Calculated properties

Crystal & System & Functional & Remark & Result \\
\hline
unsupported 8-cation-layer (011) slab cleaved from ferroelectric o-ZrO$_2$ (Pca21) & polar axis [001], replacements of 3 O by 2 N, 1 per side per 38 Å² cell & HSE06 on r²SCAN+rVV10 geometries & not checked against measurements; includes the effect of the field from its faces' net charge; it may have no barrier to the lower form; rough, as the bare film leaves this phase; only metastable & total energy change from the clean film per replacement of 3 O by 2 N, with NH$_3$ uptake and H$_2$O release (exothermic if negative) 4.810 eV \\
unsupported 6-cation-layer (001) slab cleaved from ferroelectric o-Hf$_{0.5}$Zr$_{0.5}$O$_2$ (Pca21) & polarization along the c axis, alternating Hf/Zr layers, per 26 Å² surface cell: 4 adsorbed H$_2$O per side, 1 H⁺ moved from the positive to the negative side & LDA on r²SCAN+rVV10 geometries & not checked against measurements; rough, as the bare film leaves this phase & reaction energy ΔE$_{rxn}$ for H$_2$O uptake (per cell, bare-film reference, negative if downhill) -12.148 eV \\
unsupported 2-cation-layer (100) slab cleaved from ferroelectric o-HfO$_2$ (Pca21) & P ∥ c, 2 H$_2$O(ads) per face, 25 Å² cell & r²SCAN on r²SCAN+rVV10 geometries & the same calculation in r2SCAN+rVV10 missed its lab check; rough, as the bare film leaves this phase & adsorption energy per H$_2$O relative to the bare film (negative if favorable) -1.244 eV \\